Simulation summary

| Formula | Symmetry | System | Functional | Remark | Result |
|---|---|---|---|---|---|
| ordered WSe₀.₇₅Te₁.₂₅ | P3m1, trigonal | - | DFT-LDA | - | electron effective mass 0.55 mₑ |
| ordered AlAs₀.₅Sb₀.₅ | P3m1, trigonal | - | HSE06+SOC | - | computed bandgap energy 0.7 eV |
| Cs2InYBr6 | Fm-3m | on the lattice of Cs2NaYBr6 | DFT (PBE) | without LO-TO splitting | ω_max(Γ) 216 cm⁻¹ |
| C₂N₃Nb₅ | Immm, orthorhombic | - | PET-OMAD-S (machine-learned potential) | - | E_f -1.0 eV atom⁻¹ |
| ordered Sn₂.₅Ge₀.₅C₂ | R3m, rhombohedral | P = 15 GPa | DFT-LDA | - | computed bandgap energy 0.0 eV |
| AlHfPtZr | F4̄3m, cubic | in the HfZrNiAl lattice | DFT (PBE) | - | DOS within ~0.2 eV of EF 1.527 states/eV per atom; average vF 2.450 10⁵ m/s |
| TiAs (titanium monoarsenide) | F4̄3m, cubic | - | DFT (PBEsol) | - | cell volume per atom 23 Å³/atom |
| GeAl2SiO6 | P-6m2 | at 3 GPa | DFT (PBE) | - | DOS within ~0.2 eV of EF 0.171 states/eV per atom |